DFT results

According to LDA, a neutral scandium-on-tin antisite in MgSc2Sn (P4/mmm, no. 123) (32 atoms/cell) has a density of states within about 0.4 eV of the Fermi level of 1.040 states/eV per atom.
According to r2SCAN, the (100) surface of Sr2Pt2In (C2/c) (14.9 Å film) has a mean distance to the nearest neighbour of 2.855 Å, a distance between the film's outermost nuclei of 13.50 Å and a shortest distance between two atoms of 2.666 Å.
At the TASK level, GaAl4P4As (Imm2, no. 44) (remark: doubtful) shows a mean electron mass of 0.33 electron masses.
At the r2SCAN level, La2NiGa10 (I4/mmm, no. 139) shows an energy of formation of -0.54 eV per atom.
According to rVV10, calcium at the neptunium position in NpSn3 (P4/mmm, no. 123) (substituted fraction x = 1/8) has a density of states within about 0.4 eV of the Fermi level of 1.308 states/eV per atom, a spin polarisation near the Fermi level of 8.42 %, a net spin moment of the cell of 3.847 μB and a largest spin moment on one atom of 3.859 μB.
According to PBEsol, Cr substituting for Fe in cubic perovskite SrFeO3 (Pm-3m) (1 in 7) (remark: doubtful) has a density of states within about 0.4 eV of the Fermi level of 0.267 states/eV per atom, a spin polarisation near the Fermi level of -42.14 %, a net spin moment of the cell of 18.93 μB and a largest spin moment on one atom of 2.673 μB.
At the r²SCAN+D3(BJ)-ATM level, an ultrathin sheet of Hf3PtS4Te4 (P2/m, no. 10) (layer number N = 1) shows a density of states within about 0.2 eV of the Fermi level of 0.278 states/eV per atom.
At the r2SCAN level, La4CuO7 (C2/m, no. 12) shows a density of states within about 0.4 eV of the Fermi level of 0.062 states/eV per atom.
According to r2SCAN, a (110)-oriented Nb5Ir4Pd surface (P4/mmm, no. 123) (4.0 Å thick) has a mean distance to the nearest neighbour of 2.633 Å, a distance between the film's outermost nuclei of 2.498 Å and a shortest distance between two atoms of 2.596 Å.
According to r2SCAN, a (100)-oriented beta-NaFeO2-type lithium thioindate surface (13.8 Å thick) has a surface energy of 0.57 J/m².
According to vdW-DF3-opt2, NiAs-type aluminum phosphide (P6_3/mmc, no. 194) has a density of states within about 0.4 eV of the Fermi level of 0.184 states/eV per atom.
At the r2SCAN level, a neutral tellurium-on-niobium antisite in ZrNbTe4 (C2/m, no. 12) (36 atoms/cell) shows a density of states within about 0.4 eV of the Fermi level of 0.462 states/eV per atom.